Computed values

| crystal | space group | functional | energy of mixing from MgZnO2 and CdZnO2 in the R3m structure [meV/atom] |
|---|---|---|---|
| Cd1 Mg2 O6 Zn3 | Cm, monoclinic | r2SCAN+D3(BJ)-ATM | -6.609 |